When ordered RbLi2P0.5Sb0.5 (Pmm2, No. 25) is calculated with PET-MAD-S 1.6 (machine-learned potential), the softest optical mode frequency at q = 0 (negative if unstable) is 46.22 cm-1. When Ca2AsF (Pmmn, No. 59) is calculated with PET-MAD-S 1.6 (machine-learned potential), the softest optical mode frequency at q = 0 (negative if unstable) is 80.28 cm-1, the mean phonon thermal conductivity κph at a temperature of 300 K is 4.215 W m⁻¹ K⁻¹ and the mean κ_lat of the monoisotopic crystal at T = 300 K is 4.241 W m⁻¹ K⁻¹. We ran PET-MAD-S 1.6 (machine-learned potential) on ordered Mg0.2Hg0.8S0.6Te0.4 (R3m, No. 160) and found that its softest optical mode frequency at q = 0 (negative if unstable) is 17.06 cm-1. We ran DFT (r2SCAN) on ordered Mg0.5Zn0.5NaF3 (Fm-3m, No. 225) and found that its softest optical mode frequency at q = 0 (negative if unstable) is -135.2 cm-1, its average high-frequency dielectric constant is 1.974, its directionally averaged long-wavelength refractive index is 1.405 and its birefringence Δn (ne − no) is 0.000. When LaPt4Al3 (R-3m, No. 166) (+0.75% equibiaxial strain in (11-20)) is calculated with DFT-PBEsol, the softest optical mode frequency at q = 0 (negative if unstable) is 64.84 cm-1. We ran PET-MAD-S 1.6 (machine-learned potential) on ordered Zn1.5Cd0.5GaPN4 (P1, No. 1) and found that its softest optical mode frequency at q = 0 (negative if unstable) is 105.8 cm-1. When RbBiOTe (R3m, No. 160) is calculated with DFT-PBEsol, the softest optical mode frequency at q = 0 (negative if unstable) is 26.97 cm-1. We ran DFT (r2SCAN) on TaCoRh (C2/m, No. 12) (-0.5% equibiaxial strain in (001)) and found that its softest optical mode frequency at q = 0 (negative if unstable) is 110.9 cm-1. We ran PET-OMat-S (machine-learned potential) on V2Rh (Fd-3m, No. 227) (with the lattice vectors of Fe2Rh) and found that its softest optical mode frequency at q = 0 (negative if unstable) is 160.7 cm-1. We ran hybrid DFT (HSE06) on CsMgN3O6 (R3, No. 146) and found that its softest optical mode frequency at q = 0 (negative if unstable) is 78.78 cm-1. We ran DFT-PBEsol on ordered SnSe0.5Te0.5 (Pmm2, No. 25) and found that its softest optical mode frequency at q = 0 (negative if unstable) is -52.21 cm-1. We ran DFT (r2SCAN) on IrPtSn4 (P4/mmm, No. 123) (-1.6% equibiaxial strain in (001)) and found that its softest optical mode frequency at q = 0 (negative if unstable) is 88.54 cm-1. When NiAs-type titanium(II) selenide is calculated with DFT (LDA), the softest optical mode frequency at q = 0 (negative if unstable) is 179.3 cm-1. We ran MACE-MPA-0 (machine-learned potential) on Pb5S4Se (R3m) and found that its softest optical mode frequency at q = 0 (negative if unstable) is 29.51 cm-1. We ran PET-OMat-S (machine-learned potential) on Sc2AsPSe6Te2 (P1, No. 1) and found that its softest optical mode frequency at q = 0 (negative if unstable) is 32.17 cm-1. When rock-salt indium(III) phosphide (-2.25% strain along [111], no Poisson relaxation) is calculated with PET-OMat-S (machine-learned potential), the softest optical mode frequency at q = 0 (negative if unstable) is 145.4 cm-1. When wurtzite beryllia (-1% equibiaxial strain in (10-10)) is calculated with DFT (r2SCAN), the softest optical mode frequency at q = 0 (negative if unstable) is 340.4 cm-1, the average high-frequency dielectric constant is 2.945 and the directionally averaged long-wavelength refractive index is 1.716. As measured, unstrained BeO (bromellite (wurtzite type), P63mc) has a refractive index of 1.719 (at 589 nm). As measured, unstrained BeO (wurtzite, P63mc) has an electronic permittivity of 3. When ZrRu4Si3 (P4/mmm, No. 123) is calculated with MACE-MPA-0 (machine-learned potential), the softest optical mode frequency at q = 0 (negative if unstable) is 114.0 cm-1. When CsLiCu2Br4 (I222) is calculated with DFT (r2SCAN), the softest optical mode frequency at q = 0 (negative if unstable) is 14.03 cm-1, the average high-frequency dielectric constant is 3.016 and the directionally averaged long-wavelength refractive index is 1.737. When Ti3S (R-3c) is calculated with SevenNet-0 (machine-learned potential) (remark: doubtful: it relaxed to a cell whose proportions differ from the given one's by over 8%), the softest optical mode frequency at q = 0 (negative if unstable) is 71.72 cm-1. When LaPtGe3 (I4mm, No. 107) is calculated with DFT (r2SCAN), the softest optical mode frequency at q = 0 (negative if unstable) is 77.40 cm-1. We ran DFT-PBEsol on K2HfH6 (P-62m, No. 189) and found that its softest optical mode frequency at q = 0 (negative if unstable) is 85.22 cm-1, its average high-frequency dielectric constant is 3.861, its directionally averaged long-wavelength refractive index is 1.965 and its birefringence Δn (ne − no) is 0.187. We ran DFT (r2SCAN) on ordered Cd0.5Hg0.5Se0.25S0.5Te0.25 (Pm, No. 6) (under uniaxial strain of -2% in the [010] direction) (remark: doubtful: differences from other cells or methods may come from unequal k-meshes, smearings or other settings) and found that its softest optical mode frequency at q = 0 (negative if unstable) is 12.57 cm-1. We ran rev-vdW-DF2 on AlBN2 (Pm, No. 6) (pressure: 10 GPa) and found that its softest optical mode frequency at q = 0 (negative if unstable) is 430.1 cm-1, its mean phonon thermal conductivity κph at a temperature of 300 K is 147.3 W m⁻¹ K⁻¹, its in-plane (⊥ c) lattice thermal conductivity at 300 K is 156.4 W m⁻¹ K⁻¹ and its mean κ_lat of the monoisotopic crystal at T = 300 K is 151.0 W m⁻¹ K⁻¹.